Calculated properties

- rutile cell of 16 TiO$_2$ formula units with 2 Ti replaced with Al and 1 O atom removed, single SQS, zero stress, space group Cm, ideal rutile axes with a ≤ b: r2SCAN+rVV10 (remark: not checked against measurements) lattice constant a 4.560 Å, unit-cell dimension b 4.560 Å, c 2.948 Å, cell volume per formula unit 30.64 Å³, maximum lattice angle deviation from 90° 0.9 deg